| compound | case | method | remark | result |
|---|---|---|---|---|
| amorphous GaZnO_x (Ga/Zn = 2/1) | Zn atom (bonded to 5 O; to 4 O without the defect; 2.46 Å from the defect) at an O vacancy (charge +2; the missing O was bonded to 2 Ga and 1 Zn; nearest metals Ga at 2.0 Å, Ga at 2.3 Å, Zn at 2.5 Å, Ga at 3.1 Å and Ga at 3.4 Å) | HSE06 on r2SCAN geometries | such values missed their lab check; a learned potential made the glass; includes a lasting rearrangement of the glass | quadrupole coupling C_Q of ⁶⁷Zn -26.4 MHz |
| reaction Ru(EtCp)2* → Ru(cyclo[C(CHCH3)CHCHCHCH])(EtCp)* + H* on Al-terminated RuAl(100) precovered with 22.3 Ru per nm² | lateral cell area: 1.61 nm² | harmonic transition-state theory on rev-vdW-DF2 | this method missed its lab check on clean surfaces' barriers; an adsorbate's ring lies on the surface, and has nearly left its metal; it may split as it lands; the search may have missed a lower arrangement of the layer; may be too fast, as any rise to the separated fragments isn't counted | log10 of the forward rate constant in s⁻¹ (200 °C) 12.7; log10 of the forward rate constant in s⁻¹ (300 °C) 12.7; log10 of the forward rate constant in s⁻¹ (400 °C) 12.8 |